When a Ge1 Y1(100) slab (Pnma) (11.8 Å slab) is calculated with HSEsol, the electronic DOS in a window of about ±0.2 eV centered on the Fermi energy is 0.529 states/eV per atom.